First-principles data

compound & space group & case & functional & remark & log₁₀(D_d / cm² s⁻¹) of the defect itself at 300 °C, perpendicular to the c axis \\
\hline
Mo1 Si2 & I4/mmm & Si_Mo–V_Mo defect complex & RPBE + transition-state theory with r2SCAN vibrations & the same calculation in r2SCAN missed its lab check on diffusion in compounds; a lower path may exist & -35.3 \\